1. amorphous Al2O3 between Mo(110) electrodes with 6.2 more O per nm², Al atom (bonded to 4 O at 1.78 to 1.90 Å and 1 Mo at 3.14 Å; 2.2 Å from the defect's centre; 2.4 Å into the amorphous Al2O3 from the electrode's outer plane) at an O vacancy (1.2 Å outside the electrode's outer plane) in a stack: LAK ΔSCF on r²SCAN geometries (remark: atoms' shifts narrowly missed their lab check; one small model of the interface; the stack has a lower, rebuilt form; the oxide's binding energies are probably too high) Al 2p BE (vs. EF, calibrated to one measured line) 74.26 eV